With r2SCAN with HSE06 band edges, we obtain for the TiH$_2$/AlN(000$\bar{1}$) interface (remark: this method failed its lab check) an electron barrier of 0.49 eV and a hole barrier of 5.12 eV.